When gallium niobate in C2/m, No. 12 (+4.5% biaxial strain in the (001) plane) is calculated with PBEsol, the harmonic average of the effective mass of holes over crystal directions is 2.913 m_e, the strain energy is 44.39 meV per atom and the half-trace of the in-plane stress tensor (compression negative) is 11.33 GPa.
We ran PET-OMat-S (machine-learned potential) on Pt2B in Pnnm, No. 58 and found that its lowest Γ-point phonon frequency excluding acoustic modes (imaginary reported as negative) is 73.44 cm-1.
We ran HSE06+D3(BJ) on Sc2OS2 in P4/nmm, No. 129 and found that its second-order elastic constant C44 is 5.37 GPa and its Poisson's ratio νH in the Hill approximation is 0.368.
We ran HSE06 on silver aluminium selenide in Pna2_1, No. 33 (on the lattice of AgAlS2) (remark: doubtful: a control may not isolate what it is meant to, or may not be quite as described) and found that its conduction-band effective mass is 0.21 m_e.
We ran PBEsol on Zr3Ir2Cu in P4/mmm and found that its electronic DOS in a window of about ±0.2 eV centered on the Fermi energy is 0.680 states/eV per atom.
We ran PBEsol on Hf2Sn in P6_3/mmc, No. 194 and found that its second-order elastic constant C33 is 254.4 GPa, its second-order elastic constant C44 is 46.85 GPa, its Poisson's ratio νH in the Hill approximation is 0.294, its aggregate compressional wave velocity VP is 3.981 km/s, its shear sound speed (polycrystalline) is 2.149 km/s and its Debye temperature from elastic constants is 259.5 K.
When RbTlIn2ICl3 in Pm, No. 6 is calculated with HSE12, the computed E_gap is 2.9 eV.
We ran SCAN on NaLaRu2O6 in P4/mmm, No. 123 and found that its electronic DOS in a window of about ±0.2 eV centered on the Fermi energy is 0.180 states/eV per atom, its spin polarization ratio near the Fermi energy is -91.95 % and its largest single-site spin moment (m_max) is 1.371 μB.